Simulation summary

r2SCAN+rVV10 predicts that H2O adsorbed on a full inhibitor layer of methoxytrimethylsilane (bound by SiMe3(OMe) + H* → SiC3H9* + CH4O; 2.5 per nm²) on amorphous HfO₂ with 6.7×10¹⁴ OH/cm² (lateral cell area: 1.19 nm²) (remark: one patch of a glass that a learned potential made) has a d(O_ads–Hf_surf), shortest of 2.38 Å, a d(H_ads–O_surf), shortest of 1.83 Å and a net Bader charge on the adsorbed molecule of -0.01 e.